rock-salt RbF [Fm-3m], -3% biaxial strain in the (110) plane, other dimensions held by PBE+D4 => strain energy 8.859 meV atom⁻¹, half-trace of the in-plane stress tensor (compression negative) -2.185 GPa